DFT results

At the r²SCAN+U level, CaFe4P4O16 (P1, #1) shows an electron occupation of the 3d subshell per iron atom of 5.9, a DOS-weighted average of E − E_VBM over occupied Fe 3d states of -5.15 eV, an electron occupation of the 3p subshell per phosphorus atom of 1.0, a DOS-weighted average of E − E_VBM over occupied P 3p states of -6.73 eV, an electron occupation of the 2p subshell per oxygen atom of 5.1 and a DOS-weighted average of E − E_VBM over occupied O 2p states of -4.53 eV.

At the r²SCAN level, AgAu4Zn2Al intermetallic (R-3m, #166) shows an electron occupation of the 4d subshell per silver atom of 9.9, an occupied Ag 4d band center relative to the Fermi level of -4.90 eV, an electron occupation of the 5d subshell per gold atom of 9.7, an occupied Au 5d band center relative to the Fermi level of -5.21 eV, an electron occupation of the 3d subshell per zinc atom of 10 and an occupied Zn 3d band center relative to the Fermi level of -7.89 eV.